{"compound": "amorphous SiO2 bearing 1.4 free OH groups per nm²", "system": "top Si atom (originally bonded to 4 O) carrying 2 CF3COO (the surface has 2 H on its O atoms), 1.45 nm^2 surface supercell", "method": "r2SCAN+rVV10", "remark": "a state may be metastable; another Si also takes a fifth neighbour, which the equation doesn't show; one patch of a glass that a learned potential made; the site is in a strained three-membered ring; the surface is metastable, as it has a lower form", "outward displacement of the Si atom [Å]": 1.73, "number of the Si atom's remaining bonds to the surface": 1}